Computed values

formula  case  functional  remark  result
α-cristobalite SiO2(101) surface with 4.9 single silanol groups per nm²  band of the C-O stretch of O bonded to C and Hf (mixed with the rock of CH3 bonded to C; the lower in wavenumber of 2 such; 2 modes per cell) at the reacting site after the step O-H* + Hf(OiPr)4 → O-Hf(OiPr)3* + iPrOH, 1.6 nm² cell  DFT (PBEsol)  not checked against measurements; another conformer than in r2SCAN+rVV10; the product may have lower forms; rough, from few k-points  infrared band strength per cell, summed over the two in-plane axes 170 km/mol
β-Si3N4(0001) with 6.0 NH2 and 6.0 NH per nm²  band of the N-H stretch of hydrogen-bonded NH2 bonded to Hf and Si (the higher in wavenumber of 2 such; one mode per cell) at the reacting site before the step N-H* + N-Hf(NH2)3* → (N)2Hf(NH2)2* + NH3 (earlier: HfCl4 binds at N-H and loses Cl as HCl, then NH3 replaces the grafted group's Cl with NH2, releasing HCl (three times)), 1.5 nm² cell  DFT (PBEsol)  not checked against measurements  per-cell infrared absorption intensity for light polarized normal to the surface 17 km/mol
otherwise hydrogen-saturated 2×1 silicon (001) surface  band of the umbrella of GeH3 bonded to Ge (mixed with the umbrella of GeH3 bonded to Si; one mode per cell) at the reacting site after the step Ge2H6(g) → GeH3* + GeH3* (at the two atoms of one dimer (bare Si and bare Ge)), 2.4 nm² cell  r²SCAN+rVV10  not checked against measurements; the product may have lower forms  per-cell infrared absorption intensity for light polarized normal to the surface 7.2 km/mol
4H-SiC(0001) slab with one OH adsorbed on every first-layer Si atom  band of the O-H stretch of hydrogen-bonded OH bonded to Si (11 modes per cell) at the reacting site before the step O-H* + HfCl4 → O-HfCl3* + HCl, 1.0 nm² cell  r²SCAN+rVV10  not checked against measurements; an idealized termination  per-cell infrared absorption intensity for light polarized normal to the surface 130 km/mol
amorphous InGaZnO4 surface with 6.9 OH groups per nm²  band of the Ga-O stretch of OH bonded to Ga (one mode per cell) at the reacting site before the step O-AlCl2* + H2O → O-AlCl(OH)* + HCl (earlier: AlCl3 monomer binds at O-H and loses Cl as HCl), 1.2 nm² cell  DFT (PBEsol)  not checked against measurements; one small patch, and a learned potential made the glass; rough, from few k-points  infrared band strength per cell, summed over the two in-plane axes 220 km/mol
pristine Mo(110) slab  band of the antisymmetric W-F stretch of F bonded to Mo and W (2 modes per cell) at the reacting site after the step WF6 → WF5* + F*, 1.1 nm² cell  r²SCAN+rVV10  not checked against measurements; the product may have lower forms  per-cell infrared absorption intensity for light polarized normal to the surface 0.3 km/mol
hydroxylated α-Al2O3(0001), with 15.3 bridging OH per nm²  band of the bend of CH bonded to two C and Ru (mixed with the C-C stretch of CH bonded to two C and Ru; the 3rd highest in wavenumber of 5 such; 3 modes per cell) at the reacting site after the step O-H* + Ru(EtCp)2 → O-Ru(EtCp)* + EtCpH, 1.4 nm² cell  DFT (PBEsol)  not checked against measurements; the product may have lower forms; rough, from few k-points  infrared band strength per cell, summed over the two in-plane axes 19 km/mol
hexagonal-phase La2O3(0001), bare  band of the Mo-Cl stretch of Cl bonded to Mo (mixed with the La-O stretch of O bonded to La and Mo; one mode per cell) at the reacting site after the step MoO2Cl2 → MoO2Cl* + Cl*, 1.2 nm² cell  rev-vdW-DF2  not checked against measurements; the product may have lower forms  per-cell infrared absorption intensity for light polarized normal to the surface 10 km/mol
clean Ge(001)-2×1  band of the antisymmetric As-H stretch of AsH2 bonded to Ge (one mode per cell) at the reacting site after the step AsH3(g) → AsH2* + H* (at the two atoms of one dimer (bare Ge and bare Ge)), 2.6 nm² cell  rev-vdW-DF2  not checked against measurements; the product may have lower forms  per-cell infrared absorption intensity for light polarized normal to the surface 4.0 km/mol
AlN(10-10) fully covered with Al–NH2 and N–H groups (one adsorbate per top-layer Al or N)  band of the rock of NH2 bonded to Al (mixed with the Al-N stretch of NH2 bonded to Al; 4 modes per cell) at the reacting site before the step N-H* + Hf(NMe2)4 → N-Hf(NMe2)3* + HNMe2, 0.9 nm² cell  r²SCAN+rVV10  not checked against measurements; less sure, as it couples to atoms that were held  per-cell infrared absorption intensity for light polarized normal to the surface 47 km/mol
pristine Ru(0001) slab  band of the Al-C stretch of CH3 bonded to Al (mixed with the rock of CH3 bonded to Al; one mode per cell) at the reacting site after the step AlMe3 → AlMe2* + Me*, 1.0 nm² cell  r²SCAN+rVV10  not checked against measurements; the product may have lower forms  per-cell infrared absorption intensity for light polarized normal to the surface 4.9 km/mol
hydroxylated monoclinic HfO2(-111), with 2.3 terminal OH and 2.3 bridging OH per nm²  band of the Mo-Cl stretch of Cl bonded to Mo (mixed with the Hf-O stretch of O bonded to Hf and Mo; Hf-O stretch of OH bonded to two Hf; 2 modes per cell) at the reacting site after the step O-H* + MoO2Cl2 → O-MoO2Cl* + HCl, 1.3 nm² cell  r²SCAN+rVV10  not checked against measurements; the product may have lower forms; less sure, as it couples to atoms that were held  per-cell infrared absorption intensity for light polarized normal to the surface 110 km/mol
Ir(111) + 1/4 ML O (fcc hollows, 2×2)  band of the bend of CH bonded to two C and Pt (the 5th highest in wavenumber of 6 such; one mode per cell) at the reacting site after the step Pt(MeCp)Me3 → C9H15Pt* + H* (Pt(MeCp)Me3 dissociates at a C-H bond of the ring's methyl), 1.0 nm² cell  rev-vdW-DF2  not checked against measurements; the product may have lower forms  per-cell infrared absorption intensity for light polarized normal to the surface 0.8 km/mol
pristine Rh(111) slab  band of the bend of CH bonded to two C and Rh (mixed with the C-C stretch of CH bonded to two C and Rh; the 3rd highest in wavenumber of 6 such; 2 modes per cell) at the reacting site before the step C5H5* + H* → CpH (earlier: CpH dissociates at a bond to H), 1.0 nm² cell  DFT (PBEsol)  not checked against measurements  per-cell infrared absorption intensity for light polarized normal to the surface 0.3 km/mol